Simulation summary

compound; space group; case; functional; E_form [eV per atom]
orthorhombic VFeP; Pnma; spin polarisation off; r2SCAN; -0.71
tetragonal CsCrFeP₂; I-4m2; -; PBEsol; -0.46
orthorhombic NbW₃S₈; Pmm2; -; r2SCAN+rVV10; -0.98
MgRhGa2; Fm-3m; -; PBE; -0.33
orthorhombic NiBi₂; Pbcm; -; PBEsol; -0.02
monoclinic ZrTa₃N₂; Pc; -; r2SCAN; -1.11
Na4IrO4; I4/m; -; r2SCAN+rVV10; -1.45
cubic EuIr₃B; Fd-3m; -; r2SCAN; -0.02
monoclinic Li₂NiO₃; C2/m; -; r2SCAN+U; -1.60
cubic Cs₃AgI₄; I-43m; -; HSEsol; -1.33
BaHgO2; P63/mmc; -; r2SCAN; -1.76
orthorhombic Ra₂GdWO₆; Cmc2₁; -; r2SCAN+U; -3.00
tetragonal LuBiO₄; I4₁/a; -; HSE06+D3; -2.07
rhombohedral K₇Pb₈; R-3m; -; r2SCAN; -0.31
Rb2MnClF4; P4/mmm; -; r2SCAN+U; -2.65
AgWF8; P63mc; -; r2SCAN+U; -2.30
orthorhombic Li₁₃Cr₅O₁₈; Fdd2; -; r2SCAN+U+rVV10; -2.13
Ru2P2SeS; P21; -; r2SCAN; -0.72
O3-Na₃Ni₂SbO₆; -; -; PBE; -1.32
orthorhombic KAgO₂; Pmmm; -; r2SCAN; -0.78
orthorhombic CaBeAs₂; Imm2; -; r2SCAN; -0.79
tetragonal HfNi₂B₂; I4/mmm; -; r2SCAN; -0.68
huntite-type gadolinium aluminium borate; -; -; r2SCAN; -3.07
NdScO3; Pnma; -; r2SCAN; -3.79